Calculated properties

Mo2SSe2Te5W2 (space group Cm, No. 8), ε_biax = +1.2% in the (100) plane by rVV10 → electron effective mass 0.87 mₑ
FeCoPt (space group P3m1), on the lattice of FeCoNi by DFT-PBEsol → mean nearest-neighbor separation 2.362 angstrom, mean bond length between the Pt site and its 12 nearest neighbours 2.511 angstrom
Pb2W (space group P6_222, No. 180) by DFT-PBE → mean density of states in a window of roughly ±0.2 eV centred on E_F 0.619 states/eV per atom
AlIn3P4 (space group P-43m), -1% uniaxial strain along [110] by DFT-PBEsol → cell volume per atom 23.9 A^3/atom
Cd2Zn3Se4Te (space group Imm2), +1.5% biaxial strain in the (001) plane by DFT-PBE → theoretical E_g^dir 0.494 eV
Al13Os4 (space group C2/m), -1.5% uniaxial strain along [100] by PET-OMat-S (machine-learned potential) → cell volume per atom 15.5 A^3/atom
HfWZn6 (space group P4/mmm, No. 123) by PET-OMat-S (machine-learned potential) → minimum optical phonon frequency ω_min at the Γ point (imaginary modes negative) 95.68 1/cm
PbSi7 (space group R3m) by GFN1-xTB (tight binding) → mean density of states in a window of roughly ±0.2 eV centred on E_F 0.227 states/eV per atom
FeHf9Re3Sb (space group P6_3/mmc, No. 194) by DFT-PBE → E_form -0.27 eV per atom
Sn6S5Se (space group Amm2) by rev-vdW-DF2 → cell volume per atom 24.6 A^3/atom
O6Pb2SiTi (space group Fm-3m, No. 225) by MACE-MPA-0 (machine-learned potential) (remark: without LO-TO splitting) → highest phonon wavenumber at q = 0 (without LO–TO splitting) 726 1/cm
CuLi2Sb (space group F-43m, No. 216), ε_biax = +2% in the (001) plane by WC → strain energy E_s 2.938 meV per atom, average in-plane stress (tensile positive) 1.440 GPa
La4InSnSi4 (space group P4/m), at 3 GPa by DFT-PBE → lattice constant a 7.413 angstrom, lattice constant c 4.436 angstrom, ρ_calc 6.142 g cm⁻³, mean nearest-neighbor separation 2.784 angstrom, minimum first-shell distance around Sn 3.013 angstrom, maximum distance from Sn to its first-shell neighbors 3.013 angstrom
GeHfO8Si2 (space group Imm2, No. 44), under 10 GPa pressure by AM05 → electron effective mass 0.41 mₑ
FeMnO3 (space group R3c, No. 161) by DFT-PBEsol → cell volume per atom 9.5 A^3/atom
Sn2V (space group Fddd, No. 70), +1.6% axial strain in the [010] direction by WC → mean density of states in a window of roughly ±0.4 eV centred on E_F 0.702 states/eV per atom
wurtzite InSb (space group P63mc) by DFT-PBEsol → compression modulus 43 GPa; vs measured: InSb (zincblende, F-43m): bulk modulus = 47 GPa
SSn8Te7 (space group Pmmm, No. 47) by PET-OMAD-S (machine-learned potential) → Hill-averaged shear modulus G_H 22.17 GPa, modulus of elasticity (Hill average) 57.97 GPa
HfS2, sheet, +2% uniaxial strain along a shortest lattice vector, other dimensions held by HSEsol → electron affinity χ 4.92 eV
InGa2AlO6 (space group Cm), -1.5% biaxial strain in the (010) plane by HSE06@PBE → theoretical E_g^dir 3.753 eV
In3GaTe4 (space group I422) by PET-MAD-S 1.6 (machine-learned potential) → cell volume per atom 32.1 A^3/atom
Cs2TeCl6 (cesium hexachlorotellurate) (space group Fm-3m, No. 225), at the lattice parameters of Rb2TeCl6 by DFT-r2SCAN → minimum optical phonon frequency ω_min at the Γ point (imaginary modes negative) 54.60 1/cm
BiGeSbTe4 (space group R3m, No. 160), ε_biax = +2% in the (0001) plane by rev-vdW-DF2 → cell volume per atom 32.5 A^3/atom
CdFeO2 (space group P4/mmm, No. 123) by DFT-PBEsol → E_form -0.80 eV per atom